Simulation summary

Fe$_{2}$Mn$_{3}$F$_{12}$ in R$\bar{3}$ by r²SCAN+U -> mean atomic volume 12.8 Å^3/atom
K2TlTaS4 in I-42m by r²SCAN -> mean atomic volume 29.1 Å^3/atom
VScCl$_{4}$ in P2/c by r²SCAN+U+rVV10 -> calculated VBM–CBM gap 0.00 eV
ScLiSi in F$\bar{4}$3m by r²SCAN+rVV10 -> theoretical density 2.17 g/cm^3, energy relative to the most stable decomposition products 176 meV per atom, atomisation energy per atom 3.98 eV per atom
GaCoNi$_{2}$ in P4/mmm by r²SCAN -> highest magnetic moment on any atom 1.78 μB, μ_0M_s 0.56 T, unsigned degree of spin polarisation at E$_{F}$ 64 %, energetic preference for ferromagnetism over the lowest-lying alternative ordering 87.2 meV per magnetic atom
B1 TiO by r²SCAN+rVV10 -> total magnetic moment per atom 0.00 μB/atom
Ba$_{2}$Sn$_{3}$O$_{9}$H$_{2}$ in P$\bar{1}$ by r²SCAN+rVV10 -> G 83 GPa, E-modulus 206 GPa
Ga$_{2}$MnTc in Fm$\bar{3}$m by GGA-PBE -> ΔE$_{f}$ -0.07 eV per atom
Dy$_{2}$GeTe in I4$_{1}$/amd by GGA-PBE (remark: 4f moments left out) -> total magnetic moment per atom 0.00 μB/atom
L12 Pt3In in Pm-3m by r²SCAN -> G 67.3 GPa, E-modulus 183 GPa
HfAg$_{3}$LiS$_{4}$ in P$\bar{4}$3m by HSE -> total magnetic moment per atom 0.00 μB/atom
BiNa$_{3}$O$_{4}$ in P2/c by r²SCAN -> total magnetic moment per atom 0.00 μB/atom